rhombohedral AsB3N2 (R32), -1.5% equibiaxial strain in (0001) by r²SCAN+rVV10 => calculated min. direct gap 1.864 eV
tetragonal CrFeP2Sr (I-4m2) by HSE06 (remark: doubtful) => formation energy -0.60 eV atom⁻¹